{"compound": "ordered In0.6Al0.4As", "space_group": "R3m", "system": "P = 3 GPa", "method": "PBEsol", "mean atomic volume [A^3/atom]": 24.8}
{"compound": "Cd1 Hg5 Se2 Te4", "space_group": "C2", "method": "r2SCAN", "mean atomic volume [A^3/atom]": 33.4}